First-principles data

Calculations on C on B's site next to a vacancy of B in h-BN in P63/mmc (at the measured lattice, charge -1, spin 1/2, about Cs symmetry, nucleus: N with 2 B at 1.39 Å, with the most spin) with r²SCAN on HSE06 geometries yield a ¹⁴N nuclear quadrupole coupling constant of -0.79 MHz and a ∫(ρ↑ − ρ↓) dV over the atom's Voronoi cell of 0.455 electrons.
Calculations on the exit-channel complex of the gas-phase WBr5 + SiCl3 → WBr4 + SiBrCl3 abstraction (in the S = 1 spin state) with ωB97M-V//ωB97X-D3(BJ) (remark: not checked against measurements; strong spin-orbit coupling is left out) yield a H_rel (298 K, separated reactants as zero) of -234.6 kJ mol⁻¹.
Calculations on a surface O atom (bonded to O and 3 La; 2.7 Å below the adsorbate-free surface's top heavy atom) beside reacted F2 (split into 2 × F (on La)) on (0001) face of hexagonal-phase La2O3 after hydroxylation, with OH at an areal density of 10.0 nm⁻² (surface coverage 0.83 nm⁻²) with HSE06 ΔSCF on r²SCAN+rVV10 geometries (remark: its lab check passed, but had no case like this; one of several forms of this termination; the surface is metastable, as it has a lower form; other products may be lower; a little less sure, as it converged slowly) yield an O 1s binding energy (referenced to the vacuum level of the adsorbate-free surface, calibrated to one measured line) of 535.05 eV.
With RPBE, we obtain for Re at the Mo(110)/N-terminated wurtzite AlN(000-1) coincidence interface (solute coverage 1 atom per 0.84 nm², 6:5 coincidence cell, 19.5° rotation, AlN strained 1.4% and -0.6%) (remark: the same calculation in r2SCAN missed its lab check; an idealized interface, with no sites tried inside the AlN) a Rice-Wang change in work of separation per solute atom, solute on the Mo fracture surface (negative if embrittling) of 0.04 eV.
Calculations on Zr-O cleavage by aqueous HO2⁻ (O-O bond preserved) in a Zr(OH)3-OZr(OH)3 cluster representing ZrO2 (microsolvated by 3 extra waters, 1 mol/L etchant, metal binds the entering ligand first) with LC-ωPBE-D3(BJ)/SMD//B3LYP-D4 (remark: this method missed its lab check; the metal has fewer neighbors than in many solids, so may react far more easily than its film; the metal may hold too few waters; ωB97M-V's barriers on metals are below measured ones; forms with a further bridge, which can be much lower, were left out) yield a Gibbs free energy barrier at 25 °C (largest rise from the reactants or any preceding minimum) of 40.7 kJ mol⁻¹ and a base-10 logarithm of the per-bond Eyring rate in s⁻¹ at 25 °C and an etchant concentration of 1 mol L⁻¹ of 5.7.
With r²SCAN+rVV10, we obtain for H-passivated 4H-SiC(000-1), one H on each outermost C, after 2.0 HCl per nm² have been taken up (cell area 0.98 nm²) (remark: a rebuilt layer, which a real surface needn't reach; from a provisional projection; on the hexagonally stacked one of this polytype's two terraces) a mean ICOHP of the intact Si–C back bonds before modification, for surface Si bonded to 1 Cl of the added atoms of -7.27 eV and a final-state average ICOHP of the unbroken back bonds to C of surface Si atoms having 1 added Cl neighbors of -7.27 eV.
With DD-PBE0 on HSE06 geometries, we obtain for the Sn-vacancy pair (Sn(Ge)–V(Si)) in zinc blende SiGe in F-43m, #216 (an ordered alloy, charge -1, spin 1/2, about Cs symmetry, nucleus: Si with 4 Ge at 2.39 to 2.41 Å, 2.41 Å from the atom with the most spin, mean of 2 alike) (remark: sensitive to the k-mesh) a ∫(ρ↑ − ρ↓) dV over the atom's Voronoi cell of 0.033 electrons.
Calculations on monoclinic Hf0.75Zr0.25O2, space group P21/c, doped with barium (6.25% of cation sites) and containing 3.12% compensating oxygen vacancies (unstressed, disorder represented by a single Hf23Zr7Ba2O62 quasirandom cell) with r²SCAN+rVV10 (remark: not checked against measurements) yield a mean electronic dielectric constant of 4.63.